Computed values

Crystal; Symmetry; System; Functional; Remark; Result
TaSi2; No. 180; substitutional lithium on the silicon site; RPBE on r2SCAN geometries; not checked against measurements; Li impurity formation energy, referenced to bulk Li and bulk Si 0.74 eV
Σ53 (720)[001] symmetric tilt grain boundary in fcc Ir; -; -; GGA-PBEsol; not checked against measurements; W_sep (work of separation) 4.86 J m⁻²
gaseous OsOF4; -; name: tetrafluorooxoosmium; binary-encounter-Bethe (BEB) theory on Hartree-Fock orbitals with an ωB97M-V threshold; "not checked against measurements; its ionization threshold is unsure; Hartree-Fock's electronic state may differ from DFT's"; "maximum total electron-impact ionization cross section 8.50 Å²; incident electron energy at maximum ionization cross section 122 eV"
B4 ZnO; -; substitutional fluorine on the oxygen site; HSE06 + a hydrogenic model with r2SCAN's band mass; "the host's gap may be too narrow; this method missed its lab check"; "E(+/0) - E_VBM 2.51 eV; E_CBM - E(+/0) 0.03 eV"
InGaZnO4 (amorphous); -; "Zn atom (neighbours O at 1.93, 1.97, 2.01 and 2.10 Å; nearest metal Zn at 3.05 Å; 4.52 Å from the defect) at an O vacancy holding one H (charge 0; as H on metal; the missing O was bonded to 2 Ga and 1 Zn; nearest metals Ga at 1.9 Å, Zn at 2.5 Å, Ga at 2.9 Å, Ga at 3.0 Å and In at 3.6 Å)"; HSE06 on r2SCAN geometries; "a learned potential made the glass; this form is never the stable one in HSE06"; "integrated s spin density within the atom's PAW sphere 0.003 electrons; p component of the local spin magnetization in the PAW sphere 0.003 electrons; d component of the site-projected spin magnetisation (PAW sphere) 0.001 electrons"
bare NiAl(110); -; "surface Al atom (bonded to 6 Ni and 2 Al, and to O of the adsorbate; 0.2 Å above the adsorbate-free surface's top heavy atom) beside intact adsorbed EtCOOH, coverage 1.08 per nm²"; PBEsol ΔSCF on r2SCAN+rVV10 geometries; "its lab check passed, but had no case like this; its calibration, in a metal, may not carry over"; binding energy of the Al 2p3/2 photoemission line (zero at the Fermi level, calibrated using one measured line) 72.94 eV
the reaction SiH3N(CH3)2* → N(CH3)2* + SiH3* on Ni-terminated δ-Ni2Si(100) (axes b < a < c); -; -; rev-vdW-DF2; not checked against measurements; reaction energy for separately adsorbed reactants and products -0.28 eV
HCl adsorbed on Si-terminated hexagonal MoSi2(10-11); -; -; rev-vdW-DF2; some starts fell apart, so it may be short-lived; d(Cl–H) in the adsorbate 1.31 Å
thermal ALD of TiSi2 on Si-terminated C54-TiSi2(111) from Ti(N(CH3)2)3Cp, then SiHCl3, then H2; -; doses: 10 Pa for 2 s then 100 Pa for 10 s then 100 Pa for 10 s, with 5 s purges; a mean-field microkinetic model on r2SCAN+rVV10//rev-vdW-DF2 (worse than guessing on published processes); "this model missed its lab check; the model has no sink for the precursor's carbon, so any that stays limits growth; saturation is unsure, as dense layers rebuild the surface; no growth of TiSi2, with solid Si3N4 favoured; that may be false, as this functional puts deposition too far uphill; not yet steady"; "net per-cycle Si growth at 200 °C 0.00 atoms/nm²; net per-cycle Ti growth at 200 °C 0.00 atoms/nm²"
amorphous oxide with a metal composition of In:Ga:Zn = 5:1:6; -; "O atom (bonded to 2 In and 3 Zn; to 2 In and 2 Zn without the defect; 3.98 Å from the defect) at an O vacancy holding two H (charge +2; as one H on metal and a hydroxyl; the missing O was bonded to 1 In and 3 Zn; nearest metals Zn at 1.8 Å, In at 2.0 Å, Zn at 2.4 Å, Zn at 2.4 Å and In at 3.6 Å)"; HSE06 on r2SCAN geometries; "such values missed their lab check; a learned potential made the glass; includes a lasting rearrangement of the glass"; ¹⁷O NMR quadrupolar coupling parameter C_Q -3.03 MHz
CH3CH2C adsorbed on Si-terminated NiSi2(111); -; -; r2SCAN+rVV10//rev-vdW-DF2; the same calculation in rev-vdW-DF2 missed its lab check; formation energy with CH4(g) and H2(g) as reference states 3.48 eV
bare Rh(111) surface; -; intact adsorbed N2O, adsorption density 1.01 nm⁻²; r2SCAN on r2SCAN+rVV10 geometries; at best metastable, as a reacted form is lower; post-adsorption work function φ 5.59 eV
free-standing ZrO2 slab (parent phase: polar orthorhombic Pca21, orientation: (011), cation layers: 8); -; P along c, adsorption of 1 OH⁻ on the P+ surface and 1 H⁺ on the P− surface per 38 Å²; r2SCAN on r2SCAN+rVV10 geometries; not checked against measurements; "surface energy γ (mean of both faces, relative to the crystal and free H2O at 0 K) 1.13 J m⁻²; E_form from bulk monoclinic P21/c and free molecular H2O at 0 K 382.6 meV per cation; bulk energy of the parent phase with respect to monoclinic P21/c bulk 50.0 meV per cation"
tBuNH2 adsorbed on Si0.5Ge0.5(100)-(2×1), with one H on each dimer atom; -; adsorbed without dissociation, 0.82/nm²; HSE06-D3//r2SCAN+rVV10; "not checked against measurements; one random arrangement of the alloy"; ΔE_ads (negative means binding) -0.42 eV
the gas-phase ion-pair formation e⁻ + W(tBu)Cl5 → WCl5⁻ + tBu⁺ + e⁻; -; -; r2SCAN-D4//ωB97X-D3(BJ); not checked against measurements; thermodynamic energy threshold E_thr at 0 K 4.18 eV
amorphous oxide with a metal composition of In:Ga:Zn = 2:1:1; -; "In atom (neighbours O at 2.08, 2.09, 2.12, 2.17 and 2.22 Å; nearest metal Zn at 3.02 Å; 2.47 Å from the defect) at an O vacancy (charge +2; the missing O was bonded to 2 In and 2 Ga; nearest metals In at 2.2 Å, In at 2.5 Å, Ga at 2.5 Å, Ga at 2.6 Å and In at 3.0 Å)"; LAK ΔSCF on r2SCAN geometries; "not checked against measurements; a learned potential made the glass; includes a lasting rearrangement of the glass; without the cell's charged background, about 0.2 eV higher per unit of positive charge"; In 3d chemical shift in binding energy, referenced to the average of all In sites in the defect-free film 0.14 eV
HF on a single free h-BN sheet; -; adsorbed without dissociation, 0.74/nm²; r2SCAN+rVV10; -; "minimum H-bond length, adsorbate F-H···N (H···acceptor distance) 1.92 Å; largest Δr(F–H) upon adsorption 0.015 Å"
a single Ir adatom on Ag(111); -; -; RPBE; the same calculation in r2SCAN+rVV10 missed its lab check on metal adatoms; atomic adsorption energy with respect to the isolated atom (negative means binding) -2.596 eV
Ga-Zn-O in the amorphous phase (Ga:Zn at. ratio 1:2); -; "Zn atom (neighbours O at 1.93, 1.93, 2.02 and 2.06 Å; nearest metal Ga at 2.85 Å; 5.6 Å from the defect) at an O vacancy (charge +1; the missing O was bonded to 1 Ga and 3 Zn; nearest metals Ga at 1.6 Å, Zn at 2.3 Å, Zn at 2.4 Å, Zn at 2.5 Å and Ga at 3.5 Å)"; HSE06 on r2SCAN geometries; "not checked against measurements; a learned potential made the glass; the isotropic part lacks core polarization; this form is never the stable one in HSE06"; "isotropic ⁶⁷Zn hyperfine coupling constant 7.6 MHz; smallest-magnitude principal value of the ⁶⁷Zn hyperfine tensor 7.1 MHz; intermediate-magnitude principal value of the ⁶⁷Zn hyperfine tensor 7.2 MHz; principal value of A(⁶⁷Zn) with the largest magnitude 8.4 MHz"
a-SiO2 (4.1 OH/nm²); -; reaction O-H* + SiHCl3 → O-SiCl3* + H2, slab cell with a surface area of 1.45 nm²; r2SCAN+rVV10; "one patch of a glass that a learned potential made; the slab has a lower form"; Bader charge of the reacting Si atom at the transition state 3.04 e
gas-phase reaction CF3I → CF2I + F; -; -; a collision-limit estimate on CCSD(T)//PBE0-D3(BJ); not checked against measurements; "upper bound on log10(k∞/s⁻¹) at 200 °C -36.6; upper bound on log10(k∞/s⁻¹) at 300 °C -27.1; upper bound on log10(k∞/s⁻¹) at 400 °C -20.3"
elementary step *AlH2(Me-amd) → *AlH2 + *Me-amd on Ru(0001); -; Me-amd: N,N'-dimethylacetamidinate; optB88-vdW//rev-vdW-DF2; this method puts whole depositions too far uphill; reaction energy for separately adsorbed reactants and products 0.37 eV
CH3CHCH_ads → CH3CCH_ads + H_ads on silicon-terminated NbSi2(10-12); -; -; harmonic transition-state theory on optB88-vdW//rev-vdW-DF2; the same calculation in rev-vdW-DF2 missed its lab check on barriers; "log10 kf(200 °C) in s⁻¹ 5.3; log10 kf(300 °C) in s⁻¹ 6.5; log10 kf(400 °C) in s⁻¹ 7.4; log10 of the site-normalized backward rate constant in s⁻¹ at unit coverages, 300 °C 5.3"
ion-pair production in the gas phase (e + CoO(OH)2 → CoO(OH)⁺ + OH⁻ + e); -; -; ωB97M-V//ωB97X-D3(BJ); "not checked against measurements; unsure, as CCSD(T) disagrees; a ground state's spin is unsure; spin-contaminated"; thermodynamic energy threshold E_thr at 0 K 10.80 eV